Computed values

crystal	space group	case	functional	remark	electron effective mass m* [m₀]
BaSrHfPbO6	Pmmm	on the lattice of BaSrHfTiO6	PBEsol	doubtful	0.35
GaInCu$_2$O$_4$	P-3m1, no. 164	at 9 GPa	PBE	-	0.45
GaAlSc$_2$O$_6$	R3, no. 146	+1.2% biaxial strain in the (0001) plane	LDA	-	0.60
cubic HfPbO$_3$	-	-	PBE	-	0.28
Ga$_7$InSe$_7$S	P3m1, no. 156	-	r²SCAN+D3(BJ)	-	0.16
AlGaInN$_3$	P3m1, no. 156	-	SCAN	-	0.29
TiHfCl$_8$	P2, no. 3	-	PBE+D3(BJ)	doubtful	4.82
ZrHfS$_4$	P2/m, no. 10	-2% biaxial strain in the (100) plane	PBE	doubtful	0.45
Ta$_2$ScYO$_8$	P2, no. 3	+1.5% biaxial strain in the (001) plane	PBE	doubtful	2.05
LuRbSbI	R3m, no. 160	at 4 GPa	PBEsol	-	0.50
ZnSnO$_2$	P4mm, no. 99	at 1.5 GPa	rVV10	-	0.51
Mg$_2$SO$_4$	P2/c, no. 13	-	revPBE	-	0.47
Sn$_2$Ge$_3$SiN$_8$	Pm, no. 6	-1% biaxial strain in the (001) plane	PBE	-	0.23
Al$_2$TlKF$_8$	Cmmm, no. 65	+2% biaxial strain in the (001) plane, other dimensions held	revPBE	-	0.80
SnO	Pmn2$_1$, no. 31	-	revPBE+D3(BJ)	doubtful: it relaxed to a cell whose proportions differ from the given one's by over 8%	0.29
PbF$_2$	Fm-3m, no. 225	+1.2% biaxial strain in the (001) plane	PBE	-	0.71